Cs2Rb2RhO4 (C2/m)
functional: r²SCAN
gap slope with pressure: -28.5 meV/GPa
calculated gap slope with log volume: 0.82 eV
calculated least direct gap slope with log volume: 0.82 eV
log moment slope with log volume: 0.08
hydrostatic bulk modulus: 28.7 GPa

Cs2Tl2PtO6 (C2/m)
functional: r²SCAN
gap slope with pressure: 40.7 meV/GPa
calculated gap slope with log volume: -2.78 eV
calculated least direct gap slope with log volume: -2.54 eV
hydrostatic bulk modulus: 68.3 GPa